Calculated properties

- ZnMe2 adsorbed on bare W(110), coverage 0.88 per nm², intact: vdW-DF2 (remark: at best metastable, as a reacted form is lower in r2SCAN+rVV10) shortest Zn_ads–W_surf bond distance 2.71 angstrom